DFT results

GAM run on tetragonal Co4 Ni1 Pt4 (space group I4/mmm), (100) facet, 7.9 Å film finished: electron work function = 4.65 eV
HSE run on orthorhombic Al4 Fe1 La1 (space group Pmma), (001) facet, 6.9 Å film finished: electron work function = 3.08 eV
GGA-PBEsol run on tetragonal Ca1 Fe1 Ge2 Ir1 (space group I-4m2), (100) facet, 6.1 Å film finished: electron work function = 4.10 eV
r²SCAN run on orthorhombic Ir1 V5 (space group Cmmm), (010) facet, 6.2 Å film finished: electron work function = 4.76 eV
r2SCAN+rVV10 run on BaCo2Ga5 (space group Immm), (100) surface, 10.1 Å film finished: electron work function = 4.01 eV
BEEF-vdW run on In1 Te4 Y5, (001) slab, about 9 Å thick (on the ordered crystal's own axes), with Tl for the outermost In finished: electron work function = 3.41 eV
r2SCAN+SOC run on RhAsS (space group Pmn21), (100) surface, 9.1 Å film finished: electron work function = 5.11 eV
HSE run on tetragonal La5 Pt1 Zn4 (space group P4/mmm), (110) facet, 10.5 Å film finished: electron work function = 2.88 eV